Simulation summary

When Mn at the (221)[1-10] Σ9 STGB of fcc Ir (substitutional solute on the Ir site, 1.13 atoms nm⁻²) is calculated with r2SCAN meta-GGA, the nearest-neighbor Mn-Ir distance (shortest) is 2.66 Å, the net Bader charge of the Mn solute atom is 1.03 e, the Δδ_n (normal expansion, relative to clean GB) is -0.01 Å and the magnetic moment of the Mn solute is 3.50 μ_B.